First-principles data

Rh4Co5 in I4/mmm was studied in PET-OMat-S (machine-learned potential), where its bulk elastic modulus equals 108 GPa.